DFT results

| crystal | symmetry | system | functional | result |
|---|---|---|---|---|
| SnPb4Se5 (11-20) surface | R-3m | 8.6 Å film | PBEsol0 | ionisation energy 5.14 eV |
| GeSiCSn | R3m | v_Sn× defect, 28-atom cell, from the pure elements | PET-OMat-S (machine-learned potential) | formation energy 3.60 eV |